DFT results

[HSE06 on r2SCAN geometries] amorphous InGaZnO4 of low density (5.53 g/cm³), O atom (bonded to 1 In and 2 Ga at 1.83 to 2.20 Å), defect-free, quenched sample 5 (remark: such values missed their lab check; a learned potential made the glass): C_Q (e²qQ/h) of ¹⁷O = 6.11 MHz